{"compound": "tetragonal Ba2 O6 Pb1 Sn1", "space_group": "P4/mmm", "method": "r2SCAN meta-GGA", "remark": "doubtful: it includes the strain energy of another functional's geometry", "E_form [eV per atom]": -2.2}
{"compound": "rhombohedral As1 Ga1 In1 Sb1", "space_group": "R3m", "method": "DFT (PBE)", "theoretical density [g/cm³]": 5.258, "mean nearest-neighbour distance [Å]": 2.655, "unit-cell parameter a [Å]": 4.386, "cell parameter along the c axis [Å]": 21.68, "mean distance d_avg of the 4 nearest atoms from the As site [Å]": 2.640}
{"compound": "Ag", "method": "DFT (PBE)", "elastic stiffness c44 [GPa]": 46.67, "experimental value": "C44 45.3 GPa (single crystal, 298 K)"}
{"compound": "rhombohedral Fe2 Mn1 Ni12 Pt1", "space_group": "R-3m", "method": "r2SCAN meta-GGA", "atomic volume [Å^3/atom]": 11}
{"compound": "ZrSSe", "space_group": "C2/m", "system": "on the lattice of SnSSe", "method": "DFT-LDA", "remark": "doubtful", "effective mass of electrons [mₑ]": 0.51}
{"compound": "orthorhombic Au1 Sb1 Sn8", "space_group": "C222", "method": "vdW-DF-cx", "remark": "doubtful: it includes the strain energy of another functional's geometry", "E_form [eV per atom]": 0.0}
{"compound": "trigonal Ag1 Cl2 Cu1", "space_group": "P3m1", "system": "at 6 GPa", "method": "PET-OMAD-S (machine-learned potential)", "atomic volume [Å^3/atom]": 19}
{"compound": "rhombohedral In1 Sb1 Se3", "space_group": "R3m", "method": "DFT (PBEsol)", "unit-cell parameter a [Å]": 4.035, "cell parameter along the c axis [Å]": 25.81, "theoretical density [g/cm³]": 6.482, "mean nearest-neighbour distance [Å]": 2.772, "shortest Se–X distance (X in the first shell) [Å]": 2.727, "maximum first-shell bond length around selenium [Å]": 3.044, "experimental value": "In1 Sb1 Se3 (α, orthorhombic): density 6.16 g/cm³"}
{"compound": "orthorhombic As1 P1 Pb1 Zn1", "space_group": "I212121", "method": "mBJ", "calculated band gap [eV]": 0.0}
{"compound": "TiSi2N4", "space_group": "R3m", "method": "DFT-LDA", "effective mass of electrons [mₑ]": 0.77}
{"compound": "tetragonal C1 N2 Ta4", "space_group": "I4/mmm", "method": "PW91", "D(E) averaged from about 0.2 eV below to about 0.2 eV above E_F [states/eV per atom]": 0.422}
{"compound": "monoclinic Ge1 Si11", "space_group": "Cm", "method": "RPBE", "hole effective mass m_h* harmonically averaged over directions [mₑ]": 0.252}
{"compound": "Yb3SnO", "space_group": "Pm-3m", "method": "DFT (PBEsol)", "D(E) averaged from about 0.2 eV below to about 0.2 eV above E_F [states/eV per atom]": 0.046, "polycrystalline shear modulus in the Voigt-Reuss-Hill approximation [GPa]": 60.59, "polycrystalline Young's modulus (Hill) [GPa]": 141.7, "elastic stiffness c11 [GPa]": 152.2, "elastic stiffness c12 [GPa]": 31.20, "elastic stiffness c44 [GPa]": 60.63}
{"compound": "trigonal Si1 Sn7", "space_group": "P3m1", "method": "r2SCAN meta-GGA", "atomic volume [Å^3/atom]": 33}
{"compound": "H2CdGeO4", "space_group": "Pm", "system": "-2% biaxial strain in the (001) plane", "method": "HSE06@PBE", "calculated band gap [eV]": 3.1}
{"compound": "Sn", "space_group": "Pm-3m", "method": "r2SCAN+D3(BJ)", "remark": "doubtful", "D(E) averaged from about 0.2 eV below to about 0.2 eV above E_F [states/eV per atom]": 0.540, "mean magnitude of the group velocity on the Fermi surface [10⁵ m/s]": 13.71}
{"compound": "PdNiSi4", "space_group": "R-3m", "method": "MACE-MPA-0 (machine-learned potential)", "remark": "doubtful: it relaxed to a cell whose proportions differ from the given one's by over 8%; without LO-TO splitting", "highest phonon wavenumber at q = 0 (without LO–TO splitting) [cm⁻¹]": 306}
{"compound": "Pt6GeSi2", "space_group": "P-6", "system": "at 9 GPa", "method": "DFT (PBEsol)", "atomic volume [Å^3/atom]": 14}
{"compound": "L10 NiFe", "method": "DFT-LDA", "magnetic moment per atom [μ_B/atom]": 1.5, "experimental value": "Fe0.5Ni0.5 (alloy, Fm-3m): saturation moment per atom 1.56 μB (single crystal, 300 K, disordered, volume magnetization)"}
{"compound": "CaSrTi2O6", "space_group": "Fm-3m", "method": "revPBE", "calculated smallest direct gap [eV]": 1.972}
{"compound": "rhombohedral Ge1 Sn1", "space_group": "R-3m", "system": "biaxially strained by -3% in the (11-20) plane", "method": "DFT (PBEsol)", "atomic volume [Å^3/atom]": 28}
{"compound": "LaAgOS", "space_group": "P3m1", "system": "+0.8% biaxial strain in the (0001) plane", "method": "DFT (PBE)", "remark": "without LO-TO splitting", "highest phonon wavenumber at q = 0 (without LO–TO splitting) [cm⁻¹]": 252}
{"compound": "GeC", "space_group": "P3m1", "system": "-4.5% biaxial strain in the (0001) plane, other dimensions held", "method": "DFT (PBEsol)", "calculated band gap [eV]": 1.5}
{"compound": "hexagonal Mo3 S8 W1", "space_group": "P-6m2", "method": "GFN1-xTB (tight binding)", "remark": "doubtful: it relaxed to a cell whose proportions differ from the given one's by over 8%", "calculated band gap [eV]": 0.7}